Simulation summary

r2SCAN+rVV10 predicts that the reaction Si3H8(g) → Si2H5* + SiH3* (dissociative adsorption) at the two atoms of the upper terrace's last dimer (bare Si and bare Si) on otherwise H-terminated Si(001)-(2×1) with rebonded SB steps (4.73 nm² cell) has a final-state Si–Si bond length for the shorter of the two newly formed bonds of 2.34 angstrom and a larger of the two new Si–Si bond distances in the product structure of 2.36 angstrom.